stannite HgCu2GeS4 (I-42m), Ti dopant on a Hg site, 1-in-5 replacement by PBEsol+DMFT → largest persistent d-electron local moment in the paramagnet 1.773 μ_B, max. d-shell μ_inst 2.104 μ_B
Ni-Al compound NiAl7 (Fm-3m) by PBEsol+DMFT → largest persistent d-electron local moment in the paramagnet 0.046 μ_B, max. d-shell μ_inst 0.977 μ_B
cubic perovskite SrFeO3 (Pm-3m) by PBEsol+DMFT → largest persistent d-electron local moment in the paramagnet 3.698 μ_B, max. d-shell μ_inst 3.867 μ_B
WVS4 (tungsten vanadium sulfide) (Cm), nanosheet, layer number N = 1 by PBEsol+DMFT → largest persistent d-electron local moment in the paramagnet 0.324 μ_B, max. d-shell μ_inst 1.802 μ_B, quasi-particle mass in units of the bare band mass 1.239
Pt-Ni-Ga compound Pt4NiGa (Cmmm), (100) face, d_slab = 7.8 Å by PBEsol+DMFT → largest persistent d-electron local moment in the paramagnet 0.632 μ_B, max. d-shell μ_inst 1.066 μ_B, quasi-particle mass in units of the bare band mass 1.567
VCrMnGe (F-43m), neutral Cr-on-V antisite, 32-atom cell by PBEsol+DMFT → largest persistent d-electron local moment in the paramagnet 0.837 μ_B, max. d-shell μ_inst 2.151 μ_B
CuO2Br, slab model of the (11-20) surface, film thickness ~9 Å, plane indexed on the ordered lattice, Ni replacing the outermost Cu atoms by PBEsol+DMFT → largest persistent d-electron local moment in the paramagnet 1.071 μ_B, max. d-shell μ_inst 1.538 μ_B, quasi-particle mass in units of the bare band mass 2.986
Mg-Co compound Mg4Co (C2/c), (001) face, d_slab = 7.8 Å by PBEsol+DMFT → largest persistent d-electron local moment in the paramagnet 0.442 μ_B, max. d-shell μ_inst 1.343 μ_B, quasi-particle mass in units of the bare band mass 1.538
ZrFeNi4 (F-43m), Pt substituting for Ni, 1 in 16 by PBEsol+DMFT → largest persistent d-electron local moment in the paramagnet 2.647 μ_B, max. d-shell μ_inst 2.796 μ_B
TbNi2P2 (terbium nickel phosphide) (I4/mmm), (100) face, d_slab = 7.7 Å by PBEsol+DMFT → largest persistent d-electron local moment in the paramagnet 0.054 μ_B, max. d-shell μ_inst 0.974 μ_B, quasi-particle mass in units of the bare band mass 1.144
Cu2CoBr4 (copper cobalt bromide) (I-42m), (101) face, d_slab = 14.8 Å by PBEsol+DMFT → largest persistent d-electron local moment in the paramagnet 2.903 μ_B, max. d-shell μ_inst 2.923 μ_B
Cr3Si (chromium silicide) (Pm-3n), Fe dopant on a Si site, 1-in-8 replacement by PBEsol+DMFT → largest persistent d-electron local moment in the paramagnet 1.039 μ_B, max. d-shell μ_inst 2.033 μ_B
W-Mo-Co compound WMo2Co2 (I4mm), (110) face, d_slab = 4.4 Å by PBEsol+DMFT → largest persistent d-electron local moment in the paramagnet 0.234 μ_B, max. d-shell μ_inst 1.809 μ_B, quasi-particle mass in units of the bare band mass 1.279
MoCaSiO5 (C2/c), Al dopant on a Si site, 1-in-4 replacement by PBEsol+DMFT → largest persistent d-electron local moment in the paramagnet 1.484 μ_B, max. d-shell μ_inst 2.016 μ_B
WTiO4 (tungsten titanium oxide) (P2_1), (001) face, d_slab = 10.1 Å by PBEsol+DMFT → largest persistent d-electron local moment in the paramagnet 0.000 μ_B, max. d-shell μ_inst 1.233 μ_B
Rh (R-3m) by PBEsol+DMFT → largest persistent d-electron local moment in the paramagnet 0.155 μ_B, max. d-shell μ_inst 1.331 μ_B, quasi-particle mass in units of the bare band mass 1.242